According to DFT-PBEsol, Ni2GaSi [P2_1/m] has a calculated Eg of 0.0 eV.
At the DFT-HSE06 level, Cs3Li2CuSeS2 [Pmmn] shows a calculated Eg of 2.5 eV.
According to DFT-r2SCAN, Ba2HfSnO6 [P4/mmm] has a calculated Eg of 2.5 eV.
At the DFT-HSE06 level, HfTi2O6 [I4_1/amd] shows a calculated Eg of 3.7 eV.